CHGNet 0.3.0 (machine-learned potential) run on ZrTi2N3 in C2/m, ε_biax = -2.4% in the (010) plane finished: strain energy per atom = 10.71 meV per atom, average in-plane normal stress (+ tensile, − compressive) = -7.087 GPa
MACE-MPA-0 (machine-learned potential) run on TaNb5N6 in Pmm2, uniaxial [100] strain of +1% finished: strain energy per atom = 1.716 meV per atom, tension-positive uniaxial stress = 5.031 GPa
DFT (PBEsol) run on alpha-quartz BeF2 in P3121, +0.75% biaxial strain in the (0001) plane finished: strain energy per atom = -0.206 meV per atom, average in-plane normal stress (+ tensile, − compressive) = 0.339 GPa
SevenNet-l3i5 (machine-learned potential) run on BaPb2As2O8 in P1, biaxially strained by +2% in the (010) plane, cell otherwise fixed finished: strain energy per atom = 4.485 meV per atom, average in-plane normal stress (+ tensile, − compressive) = 2.048 GPa
GFN1-xTB (tight binding) run on graphite (carbon) in P63/mmc, +3.38% shear deformation between [1-100] and [11-20] finished: strain energy per atom = 12.67 meV per atom, shear stress σs = 14.05 GPa
PET-MAD-S 1.6 (machine-learned potential) run on LiBiPb2O6 in R3, -1.5% biaxial strain in the (0001) plane, other dimensions held finished: strain energy per atom = 4.749 meV per atom, average in-plane normal stress (+ tensile, − compressive) = -3.733 GPa
DFT (PBE) run on GeSi3O8 in P3, ε_biax = -1% in the (10-10) plane (remark: doubtful) finished: strain energy per atom = 1.757 meV per atom
CHGNet 0.3.0 (machine-learned potential) run on SnGeO4 in Cmmm, ε_biax = +2% in the (001) plane finished: strain energy per atom = 6.921 meV per atom, average in-plane normal stress (+ tensile, − compressive) = 4.696 GPa
DFT (PBE) run on AuAgHg2 in Pmm2, biaxially strained by -2.25% in the (001) plane, cell otherwise fixed (remark: doubtful: it includes the strain energy of another functional's geometry) finished: strain energy per atom = 54.25 meV per atom
PET-OMat-S (machine-learned potential) run on InGa2As2Sb in I-4m2, +1.2% shear strain between [110] and [001] finished: strain energy per atom = 0.447 meV per atom, shear stress σs = 0.436 GPa
MACE-MPA-0 (machine-learned potential) run on Zr2InC MAX phase, ε_biax = +1.5% in the (0001) plane finished: strain energy per atom = 6.560 meV per atom, average in-plane normal stress (+ tensile, − compressive) = 3.689 GPa
PET-OMAD-S (machine-learned potential) run on FeSe (ferrous selenide), free-standing 2D crystal, under an in-plane biaxial strain of -1% finished: strain energy per atom = 2.176 meV per atom, avg. in-plane σ2D (tension > 0) = -1.106 N/m